Computed values

We ran HSE06 (relaxed in HSE06) on O interstitial in amorphous InGaZnO4 (at a site where it rests at charge 0 as a peroxide ion, with O bonded to In at 2.12 Å, In at 2.16 Å, and O bonded to In at 2.11 Å) (remark: a learned potential made the glass; not checked against measurements, and a related check on crystals missed; one site in one model) and found that its effective correlation energy U is -0.26 eV.